Calculated properties

CC(O)CHC(C)O adsorbed on Rh(211) / rev-vdW-DF2 / shortest interfacial C–Rh bond, adsorbate C to surface Rh 1.98 angstrom / shortest interfacial O–Rh bond, adsorbate O to surface Rh 2.07 angstrom / maximum C–C bond distance in the adsorbate 1.47 angstrom / length of the C–O bond in the adsorbed state 1.31 angstrom / length of the C–H bond in the adsorbed state 1.09 angstrom